Calculated properties

crystal, symmetry, case, functional, remark, result
BaRhPdSb2, -, "(100) film, about 9 Å thick (on the ordered crystal's own axes)", DFT (PBEsol), -, electronic DOS in a window of about ±0.2 eV centered on the Fermi energy 0.685 states/eV per atom
LiNbFeSn, F-43m, -, r2SCAN+rVV10, -, mh* (harmonic average over directions) 0.852 m_e
ordered Hf0.5Ti1.5Ga, Pmc21, -, r2SCAN meta-GGA, -, electronic DOS in a window of about ±0.4 eV centered on the Fermi energy 1.010 states/eV per atom
La4Pt3Ni, Pmm2, "neutral La vacancy (next to 1 Ni and 6 Pt), 32-atom cell", r2SCAN meta-GGA, -, average outward displacement of the defect's nearest neighbors 0.133 Å; greatest distance moved by any host atom 0.419 Å
PbCdSeTe, P1, "neutral Te-on-Cd antisite (site 2 of 3), 36-atom cell", HSE06 hybrid DFT, -, calculated largest spacing between adjacent energy levels near the Fermi level 0.758 eV; calculated occupied-unoccupied gap 0.758 eV
Ag2CuInS4, I-4, "neutral Li interstitial, 32-atom cell, from the pure elements", r2SCAN-L, doubtful: it includes the strain energy of another functional's geometry, formation energy E_f -2.1 eV
Y9In3N2, P-3m1, "O_{N} center, substitution level 1/4", r2SCAN meta-GGA, -, ΔE_sub -2.1 eV
Ag3NbSe2Te2, Cmm2, "neutral Nb_{i} center, supercell size: 32 atoms", N12, -, total magnetization of the cell 1 μ_B; largest local magnetic moment (spin contribution) 0.424 μ_B
(001)-oriented Au3Ag6In2 surface, C2/m, 10.1 Å thick film, DFT (PBEsol), -, surface energy σ 1.1 J/m²
ScCoGa3, Pm-3m, "Si substituting for Ga (14-fold site), 1 in 18", SOGGA, -, ΔE_sub -0.1 eV
Co2Pt, C2/m, "(100) surface, 7.7 Å film", HSE06 hybrid DFT, -, WF 4.5 eV
BaScZn2, P4/mmm, -, optB88-vdW, -, electronic DOS in a window of about ±0.2 eV centered on the Fermi energy 0.777 states/eV per atom; ⟨vF⟩ 4.126 10⁵ m/s
Ge4Si3, I-4m2, -, DFT (PBEsol), -, calculated largest spacing between adjacent energy levels near the Fermi level 0.237 eV; calculated occupied-unoccupied gap 0.237 eV
Na2LiWO3F3, R3, -, DFT-LDA, doubtful, mh* (harmonic average over directions) 5.127 m_e
Mg2PdGa8, P4/mmm, "neutral V_{Mg} center, 33-atom supercell, referenced to the pure elements", r2SCAN meta-GGA, -, formation energy E_f 0.3 eV
Ru2SbAsS2, P21, -, WC, doubtful: it includes the strain energy of another functional's geometry, heat of formation -0.5 eV atom⁻¹